| Crystal | Space group | System | Method | Remark | Result |
|---|---|---|---|---|---|
| CsTa3Si6N12 | P-62m | - | r2SCAN | - | volume per atom 13.1 Å³/atom |
| Ho₃As₅O₁₂ | No. 146 | - | HSE06 | 4f levels left out | calculated smallest valence-to-conduction band separation at the same k-point 4.94 eV; calculated band gap including spin-orbit coupling 4.88 eV |
| Ta₁₂Ag₆N₅ | No. 12 | - | PBEsol | - | rigidity modulus 81 GPa; Young's modulus E 214 GPa |
| WN | Pm-3m | (100) surface, slab: large | the study of adsorption in BEEF-vdW (on RPBE's structures) | - | BEEF-vdW ensemble uncertainty in the H adsorption energy 0.09 eV; BEEF-vdW ensemble uncertainty in the N adsorption energy 0.14 eV; BEEF-vdW ensemble uncertainty in the adsorption energy difference between H and N 0.16 eV |
| Mg₃Cd₃Zn₂S₈ | No. 160 | - | r²SCAN+rVV10 | - | rigidity modulus 21 GPa; Young's modulus E 57 GPa |
| Na₂Sn₃ON₂ | No. 8 | - | HSE06 | - | calculated smallest valence-to-conduction band separation at the same k-point 1.95 eV |
| MoIrPd | No. 10 | - | r2SCAN | - | density 14.75 g/cm³; decomposition energy ΔEd (compound minus competing phases) 35 meV per atom; cohesive energy per atom 5.83 eV per atom; DOS at the Fermi level 0.79 per eV per atom |
| CsSc₂ZrTe₂ | No. 123 | - | r2SCAN | - | density 5.36 g/cm³; decomposition energy ΔEd (compound minus competing phases) 25 meV per atom; cohesive energy per atom 4.14 eV per atom |